Calculated properties

Si, cobalt interstitial (Co_i), charge 0, spin 1/2, about D3d symmetry, nucleus: Si with 4 Si at 2.36 to 2.37 Å, 3.52 Å from the atom with the most spin, mean of 2 alike / HSE (remark: not HSE06's ground state; the isotropic part lacks core polarization) / ²⁹Si isotropic hyperfine coupling constant -8.79 MHz / b(²⁹Si) (A∥ = a + 2b) -0.41 MHz
beta-Si3N4 (P63/m), technetium atom occupying a silicon lattice site (Tc_Si), charge +2, spin 1/2, about Cs symmetry, nucleus: Si with 4 N at 1.71 to 1.78 Å, 3.05 Å from the atom with the most spin / HSE (remark: the isotropic part lacks core polarization) / ²⁹Si isotropic hyperfine coupling constant -26.8 MHz / b(²⁹Si) (A∥ = a + 2b) -2.54 MHz